DFT results

Calculations on NbO4Y in Cmmm with r2SCAN+D3(BJ) yield a minimum optical phonon frequency ω_min at the Γ point (imaginary modes negative) of -191.3 1/cm, an ε∞ (isotropic average) of 4.819 and a direction-averaged n(0) of 2.195.
Calculations on ordered PdIn0.5Al0.5 in P4/mmm with r2SCAN meta-GGA yield a minimum optical phonon frequency ω_min at the Γ point (imaginary modes negative) of 86.91 1/cm.
With DFT (PBEsol), we obtain for Ge2Si2TaW in Amm2 a minimum optical phonon frequency ω_min at the Γ point (imaginary modes negative) of 117.8 1/cm, a λ of 0.227 and an electronic mean free path at T = 300 K of 13.30 nm.
With r2SCAN meta-GGA, we obtain for Pb4SnS3Se2 in Imm2 (-3% biaxial strain in the (100) plane, other dimensions held) a minimum optical phonon frequency ω_min at the Γ point (imaginary modes negative) of -96.65 1/cm.
Calculations on CaF2-type Al2Pt with vdW-DF-C09 yield a minimum optical phonon frequency ω_min at the Γ point (imaginary modes negative) of 235.9 1/cm.
With SevenNet-0 (machine-learned potential), we obtain for O4PbZn2 in Fd-3m a minimum optical phonon frequency ω_min at the Γ point (imaginary modes negative) of 91.40 1/cm.
Calculations on CuGaO6W2 in R3 (biaxial ε∥ = +1.6%, (0001) plane) with r2SCAN meta-GGA yield a minimum optical phonon frequency ω_min at the Γ point (imaginary modes negative) of -266.5 1/cm.
With HSE12, we obtain for kotulskite (PdTe) a minimum optical phonon frequency ω_min at the Γ point (imaginary modes negative) of 77.89 1/cm.